Simulation summary

compound & space group & functional & remark & highest Γ-point phonon frequency [cm-1] \\
\hline
HfZr2TiN2 & Amm2 & PET-OMAD-S (machine-learned potential) & without LO-TO splitting & 592 \\
Ge5STe4 & Cm & PET-OMat-S (machine-learned potential) & without LO-TO splitting & 237 \\
Pd2GeSi & Pmn2_1 & PET-OMAD-S (machine-learned potential) & without LO-TO splitting & 361 \\
Pb3SSeTe & I4mm & SevenNet-l3i5 (machine-learned potential) & without LO-TO splitting & 195 \\
SnGeBi4Te8 & Cm & PET-OMat-S+D3(BJ) (machine-learned potential) & without LO-TO splitting & 163 \\
Mg4CdSe5 & R3m & PET-MAD-S 1.6 (machine-learned potential) & without LO-TO splitting & 331 \\
indium gallium aluminum phosphide InGaAlP3 & P3m1 & DFT-PBE & without LO-TO splitting & 426 \\
W4Mo3 & I4/mmm & DFT-PBEsol & without LO-TO splitting & 265 \\
gallium vanadium carbide GaVC2 & P6_3mc & PET-OMAD-S (machine-learned potential) & without LO-TO splitting & 841 \\
WMo3N4 & P-6m2 & DFT-PBEsol & without LO-TO splitting & 632 \\
CoPtPdNi & P4mm & PET-OMat-S (machine-learned potential) & without LO-TO splitting & 229 \\
zirconium molybdenum telluride ZrMoTe8 & P422 & PET-OMat-S (machine-learned potential) & without LO-TO splitting & 209 \\